Computed values

[HSE06-D3(BJ)//r2SCAN+rVV10] amorphous SiO2 with 4.1×10¹⁴ OH/cm², bis(ethylcyclopentadienyl)ruthenium adsorbed on a full inhibitor layer of octylphosphonic acid (bound by OctPO3H2 + OH* → PC8H18O3* + H2O; 4.1 per nm²), 1.45 nm² surface unit cell (remark: not checked against measurements; one patch of a glass that a learned potential made; the slab has a lower form): molecular adsorption energy (negative if bound) = -0.65 eV